{"formula": "Pt₂TiS₂Se₄", "sg": "P3m1", "case": "under 0.5 GPa pressure", "xc": "r2SCAN+rVV10", "mean atomic volume [Å³/atom]": 20.5}